Simulation summary

The reaction In-O + H2O → In-OH + H-O of one molecule with one In-O bond in non-crystalline In<sub>2</sub>O<sub>3</sub> (pre-reaction complex at one 2.02 Å bond chosen for its low TS energy, attacked In coordinated by 6 O, leaving O by 3 In at 98° and 138° to that bond) was studied in r2SCAN+rVV10 (remark: a learned potential made the glass; other bonds change too), where its distance from the attacked In to the leaving O equals 2.02 Å, its distance from the attacked In to the molecule's O equals 2.34 Å, its distance from the molecule's O to the transferred H equals 1.00 Å and its distance from the leaving O to the transferred H equals 2.38 Å.